Q: What does HSE06 give for a Si vacancy with added 2 H near the interface of amorphous SiO2 on amorphous InGaZnO4 (1.8 Å into the amorphous SiO2 from interface 1) (remark: one site in one model)?
A: The total spin moment in charge state +2 is 2 μB and the max. Hirshfeld spin per atom (O, q = +2) is 0.98 μB.

Q: What does HSE06 give for a single germanium vacancy near the boundary between SiO2 and (001) Si0.5Ge0.5 pseudomorphically strained to silicon (z = 2.1 Å into Si0.5Ge0.5, with z = 0 at interface 1, site surrounded by 2 Ge and 2 Si nearest neighbours) (remark: one site in one model; the defect moves or rebonds away from this site; its rebonding leaves an atom further out short of a bond)?
A: The total spin moment in charge state 0 is 0.00 μB and the d_min(Si–Si) across the vacancy, q = 0 is 2.39 Å.

Task: estimate the HSE06 result for interstitial N near the interface of amorphous Al2O3 on amorphous InGa3Zn2O8 (0.7 Å into the amorphous InGa3Zn2O8 from interface 2, bonded to 1 In + 2 O at charge +3, bonded to 1 Ga + 1 O + 2 Zn at charge -1) (remark: one site in one model).
Answer: total spin moment in charge state +2 1 μB, shortest bond length of the N atom, to O, charge state +2 1.145 Å, IAO atomic charge of N for the defect in charge state +2 0.14 e and max. Hirshfeld spin per atom (N, q = +2) 0.47 μB

Q: What does HSE06 give for a Si dangling bond (backed by three O) with added Cl near the interface of SiO2 on Si0.75Ge0.25(001) strained to Si (3.6 Å into the a-SiO2 from interface 2) (remark: one site in one model)?
A: The total spin moment in charge state 0 is 0.00 μB, the shortest bond length of the Cl atom, to Si, charge state 0 is 2.030 Å and the IAO atomic charge of Cl for the defect in charge state 0 is -0.31 e.

Q: What does HSE06 give for P on C's site near the interface of SiO2 on the polar faces of 4H-SiC (1.2 Å into the 4H-SiC from interface 1, the Si face, (0001), of 4H-SiC against SiO2, at a site bonded to 4 Si) (remark: one site in one model)?
A: The total spin moment in charge state +1 is 0.00 μB, the shortest bond length of the P atom, to Si, charge state +1 is 2.164 Å and the IAO atomic charge of P for the defect in charge state +1 is -0.22 e.

Q: What does HSE06 give for a regular Si-Si bond with added H near the interface of SiO2 on relaxed Si0.25Ge0.75(001) (0.7 Å into the Si0.25Ge0.75 from interface 2) (remark: one site in one model)?
A: The total spin moment in charge state 0 is 1 μB, the shortest bond length of the H atom, to Si, charge state 0 is 1.499 Å, the IAO atomic charge of H for the defect in charge state 0 is -0.15 e and the max. Hirshfeld spin per atom (Si, q = 0) is 0.51 μB.

Task: estimate the HSE06 result for an O atom in an interstitial position near the boundary between monoclinic HfO2(001) and amorphous SiO2 (2.2 Å into the monoclinic HfO2 from interface 1, bonded to 2 Hf + 1 O at charge +2, bonded to 2 Hf + 1 Si at charge -2) (remark: one site in one model; its depth differs with its charge).
Answer: total spin moment in charge state +1 1 μB, d(O–O), shortest bond of the O atom, q = +1 1.298 Å, IAO atomic charge of O for the defect in charge state +1 -0.27 e and max. Hirshfeld spin per atom (O, q = +1) 0.56 μB

Q: What does HSE06 give for missing O atom with Cl added, near the boundary of amorphous La2O3 on amorphous SiO2 (0.5 Å into the a-La2O3 from interface 1) (remark: one site in one model; its depth differs with its charge)?
A: The total spin moment in charge state -1 is 0.00 μB, the shortest bond length of the Cl atom, to La, charge state -1 is 2.909 Å and the IAO atomic charge of Cl for the defect in charge state -1 is -0.33 e.